crystal; space group; functional; mean spin polarisation of a current that phonons alone scatter [%]; largest spin polarisation along any direction of a current that phonons alone scatter [%]; size of the mean spin polarisation of a current that phonons alone scatter [%]; phonon-limited resistivity at 300 K along the best direction [μΩ cm]
Fe10ScSi2; Immm; GGA-PBEsol; 71; 76; 71; 44.05
Al4Ga4Mn4Zr; I4/mmm; GGA-PBEsol; 14; 22; 14; 53.94
Zn2Zr; P6_3/mmc; GGA-PBEsol; -28; 39; 28; 64.18
Co6GaMn5; Cmmm; GGA-PBEsol; 72; 75; 72; 30.76
Fe5Pd7; C2/m; GGA-PBEsol; 95; 97; 95; 2.83
Co5Fe12Y2; R-3m; GGA-PBEsol; 88; 90; 88; 81.71
inverse Heusler Fe2CoSi; F-43m; GGA-PBEsol; 38; 38; 38; 10.27
MnPbRh2; Fm-3m; GGA-PBEsol; 48; 48; 48; 15.73
Co7Pd; P-6m2; GGA-PBEsol; 95; 97; 95; 2.71